Computed values

[DFT-r2SCAN] BaCuScTe3 in Cmcm, orthorhombic, neutral interstitial H atom, 36 atoms per supercell, pure elements as reference: formation energy E_f = 1.53 eV